Calculated properties

ordered Na0.5Li0.5FeP (space group P4mm), Sb_P defect (site 2 of 2), site fraction 1/8 by AM05 → N(E) within ~0.4 eV of EF 0.592 states/eV per atom
Sc3GeTe2 (space group C2/c) by HSE06 → N(E) within ~0.4 eV of EF 0.324 states/eV per atom
Ti2CSb (space group R-3m) by r²SCAN+rVV10 → N(E) within ~0.4 eV of EF 0.782 states/eV per atom
Y3IrRhPtZn3 (space group P3), neutral Y vacancy, 27-atom cell by LDA → N(E) within ~0.4 eV of EF 0.474 states/eV per atom
CaAu2In (space group Fm-3m), Au_In[0] defect, supercell size: 32 atoms by HSE06 → N(E) within ~0.4 eV of EF 0.309 states/eV per atom
Ca4Sn2N (space group I41/amd), C_N defect, site fraction 1/4 by PBEsol → N(E) within ~0.4 eV of EF 0.462 states/eV per atom
Ca2NiZn7 (space group C222), Au_Zn defect (site 2 of 5), site fraction 1/21 by MS0 (remark: doubtful) → N(E) within ~0.4 eV of EF 0.447 states/eV per atom
Ni3InSnSe2 (space group R-3m), Vac_Se[0] defect, supercell size: 28 atoms by HSE06 → N(E) within ~0.4 eV of EF 0.354 states/eV per atom
Ni3Ag3Au2In16 (space group I222) by PBEsol → N(E) within ~0.4 eV of EF 0.414 states/eV per atom, formation energy referenced to the Ibam phases of Ag3AuIn8 and Ni3AuIn8 20.71 meV per atom
TiMo2Si2C5 (space group P3m1), Ga_Si defect (site 1 of 2), site fraction 1/8 by HSE06 → N(E) within ~0.4 eV of EF 0.348 states/eV per atom
MgZrCo (space group Cmcm) by LDA → N(E) within ~0.4 eV of EF 0.721 states/eV per atom
MnRh5 (space group P4/mmm), Vac_Rh[0] defect (site 2 of 3), supercell size: 48 atoms by PBEsol → N(E) within ~0.4 eV of EF 1.167 states/eV per atom, total spin magnetic moment of the cell 0.026 Bohr magnetons, maximum local spin moment 2.664 Bohr magnetons
V3Al (space group Pm-3n), Mo_Al defect, doped with 25% molybdenum by LDA → N(E) within ~0.4 eV of EF 1.206 states/eV per atom, total spin magnetic moment of the cell 0.000 Bohr magnetons, maximum local spin moment 0.000 Bohr magnetons
Ba2Au4ZnGe3 (space group P-4m2), Sb substituting for Ge (4-fold site), 16.7% Sb by LDA → N(E) within ~0.4 eV of EF 0.460 states/eV per atom
SrScPt2In (space group I-4m2), Zr substituting for Sc, 1 in 5 by PBEsol → N(E) within ~0.4 eV of EF 0.676 states/eV per atom
CaMg6In4 (space group P-6m2), neutral In vacancy (6-fold site), 33-atom cell by r2SCAN → N(E) within ~0.4 eV of EF 0.342 states/eV per atom